Calculated properties

Sn₃Co₈Ti₉C₆ [P4/mmm, #123] / r²SCAN / shear modulus: 124 GPa / Young's modulus: 307 GPa
Hf2Si3Bi2 [Pmmn], no spin / r2SCAN+rVV10 / density: 9.40 g/cm³ / cohesive energy: 5.03 eV/atom / states at Fermi level: 0.384 per eV per atom